First-principles data

Task: estimate the rev-vdW-DF2//r2SCAN+rVV10 result for the reaction O-H* + Ru(EtCp)2 → O-Ru(EtCp)* + EtCpH (Ru(EtCp)2 = bis(ethylcyclopentadienyl)ruthenium) at a full inhibitor layer of acetic acid (bound by AcOH + OH* → C2H3O2* + H2O; 3.4 per nm²), less one molecule per cell, on amorphous WO3 with 4.1 × 10¹⁴ OH/cm² (model of W native oxide) (1.46 nm² cell) (remark: not checked against measurements; from a constrained structure, not a true saddle; its electronic state is in doubt; one patch of a glass that a learned potential made).
Answer: activation barrier relative to the adsorbed state 1.46 eV

Task: estimate the r²SCAN result for a free-standing 0.51 nm thick (110) film of cubic copper (Cu) (#225) (4 atomic layers, 300 K, current along [1-10]) (remark: not checked against measurements).
Answer: conductance per unit width in the ballistic limit (Fermi energy shifted by -0.2 eV) 8.41 G₀/nm, conductance per unit width in the ballistic limit (Fermi energy shifted by -0.1 eV) 8.70 G₀/nm, conductance per unit width in the ballistic limit (Fermi energy shifted by +0.1 eV) 9.15 G₀/nm and conductance per unit width in the ballistic limit (Fermi energy shifted by +0.2 eV) 9.39 G₀/nm

Q: What does HSE06 on r2SCAN geometries give for an O atom (bonded to 1 In, 1 Ga and 1 Zn; to 1 In, 1 Ga and 2 Zn without the defect; 3.54 Å from the defect) at interstitial H (charge -1; as a hydroxyl; nearest metals Zn at 2.4 Å, Ga at 2.4 Å, Zn at 2.5 Å, In at 2.7 Å and In at 2.8 Å) in amorphous-phase InGaZnO4 (remark: such values missed their lab check; a learned potential made the glass; metals trap two of the electrons, and in HSE06 such forms are almost never as stable as charge +1)?
A: The NQCC C_Q for ¹⁷O is 4.95 MHz.

Q: What does PBE0-D3(BJ)//ωB97X-D3(BJ) give for the gas-phase ion-pair formation e⁻ + ReS → Re⁺ + S⁻ + e⁻ (remark: not checked against measurements; a ground state's spin is unsure)?
A: The thermochemical threshold at 0 K is 9.55 eV.

Q: What does HSE06 give for substitutional chlorine in cubic carbon (C) (#227) (charge -1, spin 1, about C2v symmetry, nucleus: C with 4 C at 1.53 to 1.59 Å, 3.7 Å from the atom with the most spin, mean of 2 alike)?
A: The ¹³C hyperfine tensor eigenvalue with the smallest absolute value is 14.6 MHz, the ¹³C hyperfine tensor eigenvalue with the second-largest absolute value is 14.7 MHz, the principal ¹³C hyperfine coupling constant of largest magnitude is 16.2 MHz and the core-polarization contribution to the ¹³C isotropic hyperfine coupling constant is 0.12 MHz.

Q: What does rev-vdW-DF2 give for Ta(NMe2)5 adsorbed on bare cubic TaN(100), distorted (coverage 0.65 per nm², intact) (remark: the same calculation in r2SCAN+rVV10 missed its lab check; partly dissociated, with a bond stretched by over 18%; the thin slab distorts; the surface is metastable, as it has a lower form)?
A: The binding energy to the surface (negative if bound) is -2.19 eV.

Task: estimate the RPBE on rescaled r2SCAN geometries result for the N-O pair (interstitial N and O off-centre on a vacant Ir site) in Ir (Fm-3m) (108-site supercell) (remark: not checked against measurements; may include binding to the vacancy beside O; the interaction reaches far, so further shells and periodic images may matter; only an order of magnitude, with no vibrational entropy).
Answer: common logarithm of the equilibrium pair formation constant at 100 °C (pairs over the product of unbound solutes, each normalised per host atom, at infinite dilution) 11.0 and common logarithm of the equilibrium pair formation constant at 400 °C (pairs over the product of unbound solutes, each normalised per host atom, at infinite dilution) 6.2

Q: What does LC-ωPBE-D3(BJ)/SMD//B3LYP-D4 give for breaking of the Hf–O bond in the HfO2 model compound Hf(OH)3-OHf(OH)3 by ethanoic acid under aqueous conditions (3 further explicit waters, etchant at 1 mol/L, a path on which the metal first binds the new group) (remark: this method missed its lab check; includes the metal's uptake of water; the metal may hold too few waters; forms with a further bridge, which can be much lower, were left out)?
A: The relative Gibbs energy of the pre-reactive complex (25 °C, separated reactants as zero) is -87.5 kJ/mol, the activation free energy from the separated reactants to the first transition state (Hf–O bond formation) at 25 °C is -74.0 kJ/mol, the Gibbs energy change at 25 °C from the separated reactants to the first intermediate (bond uncleaved, metal bearing a new group other than water) is -138.5 kJ/mol, the Gibbs free energy change at 25 °C from the separated reactants to the second intermediate, with the bond intact and a new non-water ligand on the metal center is -94.4 kJ/mol, the Gibbs free energy of TS3 (Hf-O bond cleavage) relative to the separated reactants at 25 °C is -84.2 kJ/mol and the product-complex free energy at 25 °C, referenced to the free reactants is -91.8 kJ/mol.

Task: estimate the DD-r2SCAN result for substitutional selenium on the oxygen site in baddeleyite-type hafnium oxide (on the O site with 4 Hf neighbours at a mean 2.20 Å, net spin 0 μB at charge +6 and 1 μB at charge +5, in a metastable form at charge +6) (remark: it has rearranged away from the named sites; a lower electronic state was found; one charge is never the lowest (negative U); an unsure charge correction; one vibration describes it poorly; such values missed their lab check).
Answer: Huang–Rhys factor in charge state +6, starting from the geometry of charge state +5 75, ħω_eff, charge state q = +6, along the +6/+5 configuration coordinate 23 meV, Huang–Rhys factor in charge state +5, starting from the geometry of charge state +6 160 and ħω_eff, charge state q = +5, along the +6/+5 configuration coordinate 19 meV

Task: estimate the rev-vdW-DF2//r2SCAN+rVV10 result for the reaction LaI* + F* + HI(g) → LaI2* + HF(g) at a top La atom (originally bonded to 9 F) on LaF3(0001) (1.33 nm² cell) (remark: not checked against measurements).
Answer: reaction energy of the ligand's uptake -0.03 eV

Q: What does ωB97M-V/SMD//B3LYP-D4 give for the second transition state in the aqueous cleavage of the Sb-O bond of Sb(OH)2-OSb(OH)2 (a cluster model of the native oxide of a III-V compound of Sb) by HF2⁻ (3 further explicit waters, etchant at 1 mol/L, associative path; at this point: 2 H transfers)?
A: The Wiberg bond index (WBI) for the Sb-O bond to the departing group is 0.46, the IAO partial charge of the central Sb is 1.61 e and the leaving O atom charge (IAO) is -0.95 e.

Task: estimate the B2GP-PLYP-D3(BJ)//ωB97X-D3(BJ) result for the CClBr + Cl channel of gas-phase CCl2Br dissociation (remark: not checked against measurements).
Answer: 0 K bond dissociation energy 2.93 eV

Task: estimate the r²SCAN result for hydrogen interstitial defect in a-In-Ga-O, In/Ga = 1/1 (180-atom sample no. 5) (remark: a learned potential made the glass; the activation energy is too high, to judge by measurements).
Answer: activation energy for long-range migration out of the deepest trap site, charge +1 1.35 eV

Q: What does TASK give for V_GaH_2 near the interface of amorphous HfO2 on amorphous InGa3Zn2O8 (3.0 Å into the amorphous InGa3Zn2O8 from interface 1) (remark: one site in one model; shallow levels aren't counted; the passivant doesn't stay bonded at the defect; includes a wider rearrangement of the stack)?
A: The energetically favored charge state with the Fermi level at the top of the valence band of amorphous InGa3Zn2O8 is 2 e and the defect charge state with the Fermi level at the conduction band edge of amorphous InGa3Zn2O8 is -1 e.

Task: estimate the HISS result for a Ge dangling bond (backed by two Si and one Ge) with added H near the interface of SiO2 on relaxed Si0.75Ge0.25(001) (0.9 Å into the Si0.75Ge0.25 from interface 1) (remark: one site in one model; shallow levels aren't counted; a lower structure may be missing).
Answer: stable charge from the valence band maximum to the conduction band minimum of Si0.75Ge0.25 0.00 e

Task: estimate the scalar-relativistic CCSD(T) result for the Cd + Cs system (two neutral atoms in free space) (lowest electronic state found, head-on collision, by centre-of-mass energy) (remark: not checked against measurements).
Answer: distance of closest approach at 1000 eV 0.737 Å and distance of closest approach at 3000 eV 0.530 Å